Simulation summary

Compound  Symmetry  Case  Method  Remark  ²⁷Al isotropic hyperfine coupling constant [MHz]  b(²⁷Al) = (A∥ − A_iso)/2 [MHz]
corundum (Al2O3)  -  vanadium substitutional on Al, charge +1, spin 1/2, about C1 symmetry, nucleus: Al with 6 O at 1.84 to 1.98 Å, 3.55 Å from the atom with the most spin  r2SCAN on HSE06 geometries  the isotropic part lacks core polarization  9.40  1.11
wurtzite AlN  P63mc  B on Al's site next to B on Al's site, charge +1, spin 1/2, about C1 symmetry, nucleus: Al with 4 N at 1.87 to 1.94 Å, 1.94 Å from the atom with the most spin  r2SCAN on HSE06 geometries  the isotropic part lacks core polarization  -28.1  0.62